PBE+SOC run on face-centered cubic Pt, +1.2% biaxial strain parallel to (111) finished: DOS(EF) = 1.562 states/eV per atom, Fermi-surface average of vF = 3.951 10⁵ m/s
PBE+D3(BJ) run on GaS (space group P63/mmc), started as NiAs type (remark: doubtful) finished: relative total energy (P63/mmc phase taken as zero) = 246.7 meV per atom